Simulation summary

| Compound | Space group | Theory | Magnetic moment [μB/atom] |
|---|---|---|---|
| Ca1 S2 Ti1 | R-3m | DFT (r2SCAN) | 0.0 |
| P1 Si1 V1 | P4/nmm | DFT (LDA) | 0.0 |
| K1 Li2 S4 Ta1 | Ama2 | r²SCAN+rVV10 | 0.0 |
| nickel cobalt sulfide (NiCo2S4) | Fd-3m | DFT (PBE) | 0.0 |
| tetragonal AgI | P4/nmm | r²SCAN+D4 | 0.0 |
| Hf9TiOs3Si | P63/mmc | DFT (r2SCAN) | 0.0 |
| Ag1 Rb2 Se4 Ta1 | Fddd | DFT (PBE) | 0.0 |
| thorium germanate (ThGeO4) | I4_1/amd | DFT (PBE) | 0.0 |